Computed values

Crystal  System  Method  Remark  Result
Si(100)-(2×1), with one Cl on each dimer atom  etch step (*Ge)2(*SiCl)SiCl + Cl(g) → (*Ge)(*SiCl)SiCl2 + *Ge• (Cl• breaking the Si-Ge back bond, from the Si side; Ge in place of two of the site's Si neighbours), 1.18 nm² cell  r²SCAN+rVV10  not checked against measurements; its electronic state is in doubt; without the halogen atom's spin-orbit coupling  reaction energy (from the separated reactants to the product) -1.59 eV
otherwise clean Si(001)-(2×1) surface  reaction SiH2Cl* → SiHCl* + H* (decomposition of an adsorbed fragment; the group's H moves to a surface Si atom that is three or more bonds from its site, and its Si atom bonds to a surface Si atom that is two bonds from its site) at the two atoms of one dimer (Si-SiH2Cl and Ge-Cl), 2.36 nm² cell  r²SCAN+rVV10  not checked against measurements; a bare dimer is flat rather than buckled in some state; the reference surface relaxed to a lower form  reaction energy -0.60 eV
the reaction CH2NH2* → CH2* + NH2* on Sc/Si-terminated ScSi(010) (axes c < a < b)  -  RPBE//rev-vdW-DF2  not checked against measurements  reaction energy (each species adsorbed separately) -0.46 eV
the reaction CH3OH* → CH2OH* + H* on Ir(211) precovered with 9.1 CO per nm²  1.09 nm² cell  RPBE//rev-vdW-DF2  not checked against measurements; the layer rearranges into a higher form than its reference, and a lower one may exist  reaction energy (each species adsorbed separately) 0.62 eV